First-principles data

[r2SCAN] Co4 Ir6 Mo1 Ru1 in P1̄: net magnetization = 0.64 μB/atom
[PBEsol] Au8 In1 Sn2 in C2/m: lattice constant a = 15.09 Å, cell length b = 4.137 Å, lattice parameter c = 6.813 Å, ρ_calc = 15.68 g cm⁻³, average nearest-neighbor distance = 2.880 Å, lattice angle β of the conventional cell = 106.2 deg
[HSE12s] S8 Sn3 Ta1 in P2/m, P replacing S (site 1 of 4), 1 in 16: electronic density of states near the Fermi level (within about 0.4 eV) = 0.243 states/eV per atom
[r2SCAN+SOC] Sc1 Sn1 Te1 in P4/nmm: electronic density of states near the Fermi level (within about 0.4 eV) = 0.452 states/eV per atom
[N12] As2 Sr3 in P3̄m1: calculated bandgap = 0.45 eV
[PET-OMAD-S (machine-learned potential)] Hf1 Mo1 Si1 in P31m, Ta replacing Mo, 1 in 9: energy of substitution = 0.26 eV
[optPBE-vdW] La6Ir2PtNi in R3, neutral Ir vacancy (next to 6 La and 1 Ni), 30-atom cell: electronic density of states near the Fermi level (within about 0.4 eV) = 0.920 states/eV per atom
[rev-vdW-DF2] Nb6 W1 Zn1 in I4/mmm, Ga replacing Zn, 1 in 4: electronic density of states near the Fermi level (within about 0.4 eV) = 0.990 states/eV per atom